Calculated properties

Calculations on rhombohedral CdCN2 (11-20) covered by hexagonal MoS2 (0001) with r²SCAN+rVV10 yield a work of separation of 0.37 J/m², a shortest distance across of 2.92 Å and an interface dipole of -0.16 eV.

With r²SCAN+rVV10, we obtain for tetragonal Ir3Si (001) covered by CsCl-type TbMg (100) a work of separation of 4.78 J/m², a shortest distance across of 2.75 Å and a contact potential of -2.43 eV.

Calculations on Fd-3m Si(110) on P21/m Bi2In4S9(100) with r²SCAN+rVV10 yield a work of separation of 0.96 J/m², a shortest distance across of 2.19 Å and an interface dipole of 0.13 eV.

Calculations on M-LiTa3O8 (110) covered by half-Heusler NbFeSb (110) with r²SCAN+rVV10 yield a work of separation of 0.87 J/m², a shortest distance across of 1.86 Å and an interface dipole of -1.35 eV.